DFT results

r2SCAN meta-GGA gives Sr2PdCu6Si (R-3m, #166) a mean Bader charge on strontium atoms of 1.40 e, a mean Bader charge on palladium atoms of -0.86 e, a mean Bader charge on copper atoms of -0.31 e and a mean Bader charge on silicon atoms of -0.06 e.
r2SCAN+U predicts that NaCrF6 (P-1, #2) has a mean atomic volume of 13.6 A^3/atom.
r2SCAN meta-GGA predicts that MgAs2O6 (P63/mcm, #193) has a calculated E_gap of 3.91 eV.
r2SCAN meta-GGA predicts that TaNb6Bi (Pm-3, #200) has a N(EF) with SOC of 0.50 per eV per atom.
r2SCAN meta-GGA gives TmPdSn (P-62m, #189) a resistivity × MFP, worst axis of 34.8 ×10⁻¹⁶ Ω m².
r2SCAN meta-GGA predicts that Hf2NbC3 (Immm, #71) has a single-crystal elastic constant C11 of 538 GPa, a single-crystal elastic constant C12 of 117 GPa, a single-crystal elastic constant C13 of 149 GPa, a single-crystal elastic constant C22 of 578 GPa, a single-crystal elastic constant C23 of 117 GPa and a single-crystal elastic constant C33 of 537 GPa.
r2SCAN meta-GGA predicts that ordered ZrGa0.75Al0.25 (Pmm2, #25) has a single-crystal elastic constant C44 of 67.4 GPa, a single-crystal elastic constant C55 of 59.7 GPa and a single-crystal elastic constant C66 of 134 GPa.
r2SCAN meta-GGA predicts that SrHgSn (P63mc) has a 4d-projected local density of states at the Fermi level per eV per strontium atom of 0.062, a 5d-projected local density of states at the Fermi level per eV per mercury atom of 0.006, a 5s-projected local density of states at the Fermi level per eV per tin atom of 0.012 and a 5p-projected local density of states at the Fermi level per eV per tin atom of 0.10.
r2SCAN meta-GGA gives TlGeSbO6 (P-31c) a mean Bader basin volume V_Bader of Tl of 15.6 Å^3, a mean Bader basin volume V_Bader of Ge of 6.1 Å^3, a mean Bader basin volume V_Bader of Sb of 8.9 Å^3 and a mean Bader basin volume V_Bader of O of 12.8 Å^3.
HSE06 hybrid DFT predicts that C5H5ClN2 (P21/c, #14) has a calculated E_gap of 3.95 eV.
r2SCAN meta-GGA predicts that Ag3Zn4In (Pmma, #51) has a volume-specific absorption cross-section σ_abs/V of a small sphere in H₂O (400–700 nm) of 8.1 μm²/μm³ and a volume-specific absorption cross-section σ_abs/V of a small sphere in H₂O (700–1350 nm) of 2.8 μm²/μm³.
r2SCAN meta-GGA predicts that BaC6 (P63/mmc, #194) has an ε′(633 nm) of -5.6 and an imaginary permittivity ε″ at 633 nm of 1.9.